First-principles data

1. V_C near the SiO₂/4H-SiC(11-20) interface, 5.3 Å into the 4H-SiC from interface 1, at a site bonded to 4 Si: r2SCAN meta-GGA (remark: one site in one model; the same calculation in HSE06 missed its lab check) effective electron correlation energy, U_eff, of the defect in charge state +1 0.21 eV, effective electron correlation energy, U_eff, of the defect in charge state 0 1.04 eV, effective electron correlation energy, U_eff, of the defect in charge state -1 0.07 eV